Calculated properties

Task: estimate the one-shot HSE06 on r2SCAN+rVV10 orbitals and geometries result for a free-standing Hf₀.₅Zr₀.₅O₂ slab (parent phase: polar orthorhombic Pca21, orientation: (001), cation layers: 6) (P ∥ c, alternating Hf/Zr planes, 1 × (OH⁻ on the P+ face, H⁺ on the P− face) adsorbed per 26 Å²) (remark: this method missed its lab check; sensitive to the arrangement of H; the k-mesh can miss a band edge).
Answer: depth of the bulk valence band maximum below the vacuum level of the positive polar face 7.60 eV and E_vac − E_VBM(bulk) at the negative polar surface 7.46 eV